Formula & System & Theory & Remark & Result \\
\hline
amorphous Si3N4 & reaction Si-N + HF → Si-F + H-N of one molecule with one Si-N bond, at one 1.74 Å bond picked as typical, with the attacked Si bonded to 4 N, and the leaving N to 3 Si at angles of 109° and 130° to the bond, in the product & r²SCAN+rVV10 & a learned potential made the glass; the molecule splits at another bond first; the attacked bond doesn't fully break & Si–N distance (attacked atom to leaving atom) 1.90 Å; internuclear distance r between the attacked silicon and the fluorine of the attacking molecule 1.73 Å; r(F_mol···H_transferred) 1.89 Å; N(leaving)–H(transferred) distance 1.03 Å \\
vitreous Si$_2$N$_2$O & reaction Si-N + HF → Si-F + H-N of one molecule with one Si-N bond, in the product state for one 1.63 Å bond selected for its low-energy transition state, attacked Si coordinated to 3 N and 1 O, leaving N to 2 Si at 126° to that bond & r²SCAN+rVV10 & a learned potential made the glass; the molecule splits at another bond first; the attacked bond doesn't fully break & Si–N distance (attacked atom to leaving atom) 1.72 Å; internuclear distance r between the attacked silicon and the fluorine of the attacking molecule 1.76 Å; r(F_mol···H_transferred) 3.35 Å; N(leaving)–H(transferred) distance 1.01 Å \\
hydrogenated amorphous silicon carbonitride (SiCN:H) with 21% H (modelled as Si46N32C26H28) & reaction Si-N + H2O → Si-OH + H-N of one molecule with one Si-N bond, at one 1.79 Å bond picked for a low transition state and for a low product, with the attacked Si bonded to 1 H and 3 N, and the leaving N to 3 Si at angles of 89° and 120° to the bond, with the molecule beside it, before it reacts & r²SCAN+rVV10 & the glass is a bond-switching model & Si–N distance (attacked atom to leaving atom) 1.79 Å; internuclear distance r between the attacked silicon and the oxygen of the attacking molecule 3.77 Å; r(O_mol···H_transferred) 0.97 Å; N(leaving)–H(transferred) distance 3.36 Å \\
amorphous SiBCN (hydrogen content 8 at.%, cell composition Si$_{28}$B$_{24}$N$_{54}$C$_8$H$_{10}$) & reaction Si-N + H2O → Si-OH + H-N of one molecule with one Si-N bond, at one 1.72 Å bond picked as typical, with the attacked Si bonded to 3 N and 1 C, and the leaving N to 1 B and 2 Si at angles of 108° and 117° to the bond, in the product & r²SCAN+rVV10 & the glass is a bond-switching model; other bonds change too; the attacked bond doesn't fully break & Si–N distance (attacked atom to leaving atom) 1.99 Å; internuclear distance r between the attacked silicon and the oxygen of the attacking molecule 1.85 Å; r(O_mol···H_transferred) 3.10 Å; N(leaving)–H(transferred) distance 1.02 Å \\
hydrogenated silicon nitride glass (SiN:H, H atomic fraction 20%) represented by Si$_{44}$N$_{62}$H$_{26}$ & reaction Si-N + NH3 → Si-NH2 + H-N of one molecule with one Si-N bond, at one 1.78 Å bond picked for a low transition state, with the attacked Si bonded to 1 H and 3 N, and the leaving N to 3 Si at angles of 107° and 120° to the bond, with the molecule beside it, before it reacts & r²SCAN+rVV10 & the glass is a bond-switching model & Si–N distance (attacked atom to leaving atom) 1.98 Å; internuclear distance r between the attacked silicon and the nitrogen of the attacking molecule 1.97 Å; r(N_mol···H_transferred) 1.02 Å; N(leaving)–H(transferred) distance 2.62 Å \\
vitreous Hf$_2$Si$_2$O$_5$N$_2$ & reaction Si-N + NH3 → Si-NH2 + H-N of one molecule with one Si-N bond, at one 1.7 Å bond picked as typical, with the attacked Si bonded to 2 O and 2 N, and the leaving N to 3 Si at angles of 122° and 123° to the bond, with the molecule beside it, before it reacts & r²SCAN+rVV10 & a learned potential made the glass; other bonds change too & Si–N distance (attacked atom to leaving atom) 1.70 Å; internuclear distance r between the attacked silicon and the nitrogen of the attacking molecule 4.87 Å; r(N_mol···H_transferred) 1.03 Å; N(leaving)–H(transferred) distance 4.54 Å \\
Si$_{52}$N$_{56}$H$_{16}$ model of Si-rich a-SiN:H with 13% hydrogen content & reaction Si-N + H2 → Si-H + H-N of one molecule with one Si-N bond, molecular precursor state for attack at Si bonded to 4 N, leaving N bonded to 3 Si at 110° and 131° to the target bond, a single 1.85 Å bond selected for low TS energy & r²SCAN+rVV10 & the glass is a bond-switching model & Si–N distance (attacked atom to leaving atom) 1.85 Å; distance from the molecule-derived attacking H to the attacked Si site 4.33 Å; d(H_attacking–H_transferred) 0.75 Å; N(leaving)–H(transferred) distance 2.80 Å \\
vitreous Si$_4$O$_5$N$_2$ & reaction Si-N + HF → Si-F + H-N of one molecule with one Si-N bond, at one 1.84 Å bond picked for a low product, with the attacked Si bonded to 3 O and 1 N, and the leaving N to 3 Si at angles of 110° and 142° to the bond, with the molecule beside it, before it reacts & r²SCAN+rVV10 & a learned potential made the glass & Si–N distance (attacked atom to leaving atom) 1.87 Å; internuclear distance r between the attacked silicon and the fluorine of the attacking molecule 2.30 Å; r(F_mol···H_transferred) 0.99 Å; N(leaving)–H(transferred) distance 3.42 Å \\
non-crystalline SiCN hydrogenated to 39 at.% H (cell formula Si$_{36}$N$_{22}$C$_{28}$H$_{54}$) & reaction Si-N + H2 → Si-H + H-N of one molecule with one Si-N bond, at one 1.79 Å bond picked for a low transition state, with the attacked Si bonded to 1 N and 3 C, and the leaving N to 3 Si at angles of 106° and 115° to the bond, at the transition state & r²SCAN+rVV10 & the glass is a bond-switching model; other bonds change too; the highest of 2 saddles & Si–N distance (attacked atom to leaving atom) 1.96 Å; distance from the molecule-derived attacking H to the attacked Si site 2.31 Å; d(H_attacking–H_transferred) 1.64 Å; N(leaving)–H(transferred) distance 1.04 Å \\
amorphous SiOCN (hydrogen content 11 at.%, cell composition Si$_{40}$O$_{40}$N$_{18}$C$_{10}$H$_{14}$) & reaction Si-N + H2 → Si-H + H-N of one molecule with one Si-N bond, at one 1.73 Å bond picked for a low transition state, with the attacked Si bonded to 2 O, 1 N and 1 C, and the leaving N to 3 Si at angles of 107° and 135° to the bond, with the molecule beside it, before it reacts & r²SCAN+rVV10 & the glass is a bond-switching model & Si–N distance (attacked atom to leaving atom) 1.73 Å; distance from the molecule-derived attacking H to the attacked Si site 3.93 Å; d(H_attacking–H_transferred) 0.75 Å; N(leaving)–H(transferred) distance 3.92 Å \\